DFT results

Within r2SCAN, CsKCrO4 [P21/m] is found to have a formation energy per atom of -2.14 eV atom⁻¹. Ba2SnN2 [Cmce] was studied in r2SCAN, where its formation energy per atom equals -0.61 eV atom⁻¹. Within r2SCAN, trimanganese carbide (Mn3C) [Cmcm] is found to have a formation energy per atom of 0.06 eV atom⁻¹. In the lab, Mn3C (Pnma) shows a formation enthalpy of -3.6 kcal/mol (298 K). Ni2IrSn4 [R-3m] was studied in r2SCAN, where its formation energy per atom equals -0.19 eV atom⁻¹. Within r2SCAN, Sc2NiZn [P4/mmm] is found to have a formation energy per atom of -0.41 eV atom⁻¹. Within r2SCAN, Mg3AuGa3Ge2 [P-62m] is found to have a formation energy per atom of -0.23 eV atom⁻¹. Within r2SCAN, Hf2CoRh [P4/mmm] is found to have a formation energy per atom of -0.64 eV atom⁻¹. Within r2SCAN, Dy3InC [Pm-3m] is found to have a formation energy per atom of -0.68 eV atom⁻¹. SrLaI2Br2 [C2/c] was studied in r2SCAN+rVV10, where its formation energy per atom equals -2.04 eV atom⁻¹. Within r2SCAN, MnNi14Cu [P4/mmm] is found to have a formation energy per atom of -0.03 eV atom⁻¹. Within r2SCAN, La5YCu6 [Immm] is found to have a formation energy per atom of -0.13 eV atom⁻¹. LaMg14Ni [Amm2] was studied in r2SCAN, where its formation energy per atom equals 0.04 eV atom⁻¹.